## orthorhombic PbIBr (space group Pnma), O incorporated on the Br sublattice (O_Br)
r²SCAN+rVV10 with HSE06 band edges results
E(+1/-1) - E_VBM: 0.66 eV
E_CBM - E(+1/-1): 2.60 eV

## tetragonal AgBaSF (space group P4/nmm), O incorporated on the F sublattice (O_F)
r²SCAN with HSE06 band edges results
remark: further charges may be stable
E(0/-1) - E_VBM: 0.27 eV
E_CBM - E(0/-1): 2.25 eV

## 4H-Ge, Al at a substitutional site (Al_Ge), site 4e at 0 0 0.09
r²SCAN with HSE06 band edges results
E(0/-1) - E_VBM: 0.02 eV
E_CBM - E(0/-1): 0.55 eV
experiment: Ge (Fd-3m): defect level above the valence band = 11.1 meV (for Al, substitutional acceptor, 0/-); Ge (diamond, Fd-3m): defect level above the valence band = 0.0102 eV (for Al, acceptor, substitutional)

## orthorhombic PdS2 (space group Pbca), P on S's site
r²SCAN+rVV10 with HSE06 band edges results
E(0/-1) - E_VBM: 0.06 eV
E_CBM - E(0/-1): 0.79 eV

## orthorhombic Cd3SeS2 (space group Fdd2), H at an interstitial site (H_i)
DD-RSH-CAM results
remark: further charges may be stable
E(+1/-1) - E_VBM: 2.33 eV
E_CBM - E(+1/-1): 0.10 eV

## tetragonal Bi2PdRuHf2 (space group I-42d), C incorporated on the Bi sublattice (C_Bi)
r²SCAN with HSE06 band edges results
remark: further charges may be stable
E(+2/+1) - E_VBM: 0.17 eV
E_CBM - E(+2/+1): 0.38 eV
E(+1/0) - E_VBM: 0.45 eV
E_CBM - E(+1/0): 0.10 eV

## tetragonal CdBeGe2P4 (space group I-4), O incorporated on the P sublattice (O_P)
hybrid DFT (HSE06) results
E(+1/0) - E_VBM: 0.26 eV
E_CBM - E(+1/0): 1.46 eV
E(0/-1) - E_VBM: 0.68 eV
E_CBM - E(0/-1): 1.03 eV

## monoclinic GeSeS (space group P2_1/c), Se self-interstitial (Se_i)
hybrid DFT (HSE06) results
E(+2/+1) - E_VBM: 0.07 eV
E_CBM - E(+2/+1): 2.54 eV
E(+1/0) - E_VBM: 0.41 eV
E_CBM - E(+1/0): 2.20 eV

## orthorhombic Na2RbBO3 (space group Pmmn), O vacancy (V_O), site 4f at 0.54 0.25 0.66
r²SCAN with HSE06 band edges results
remark: further charges may be stable
E(+2/+1) - E_VBM: 1.74 eV
E_CBM - E(+2/+1): 3.11 eV
E(+1/0) - E_VBM: 2.73 eV
E_CBM - E(+1/0): 2.12 eV

## C (space group Fd-3m), O on C's site next to S on C's site
hybrid DFT (HSE06) results
remark: O_C–S_C(0) has rearranged away from the named sites; O_C–S_C(-1) has rearranged away from the named sites
E(0/-1) - E_VBM: 4.03 eV
E_CBM - E(0/-1): 1.28 eV

## tetragonal HgNa2O2 (space group I4/mmm), O self-interstitial (O_i)
hybrid DFT (HSE06) results
E(+1/0) - E_VBM: 0.04 eV
E_CBM - E(+1/0): 2.92 eV
E(0/-1) - E_VBM: 1.69 eV
E_CBM - E(0/-1): 1.27 eV
E(-1/-2) - E_VBM: 2.33 eV
E_CBM - E(-1/-2): 0.62 eV

## Ag2HgSnSe3S (space group Cm), S vacancy
hybrid DFT (HSE06) results
remark: further charges may be stable
E(+2/0) - E_VBM: 0.25 eV
E_CBM - E(+2/0): 0.35 eV